Calculations on a Zn atom (neighbours O at 1.87 and 1.98 Å; nearest metal Ga at 2.96 Å; 1.67 Å from the defect) with the most spin in its sphere at an O vacancy (charge +1; the missing O was bonded to 2 In, 1 Ga and 1 Zn; nearest metals Zn at 1.7 Å, Ga at 1.9 Å, In at 2.3 Å, In at 2.7 Å and Zn at 3.8 Å) in reduced-density amorphous InGaZnO₄ (ρ = 5.53 g cm⁻³) with LAK on r2SCAN geometries (remark: a learned potential made the glass; this form is never the stable one in HSE06) yield a l = 0 component of the spin population in the atom's PAW augmentation sphere of 0.101 electrons, a p component of the local spin magnetization in the PAW sphere of 0.075 electrons and a d spin density integrated over the atom's PAW sphere of -0.010 electrons.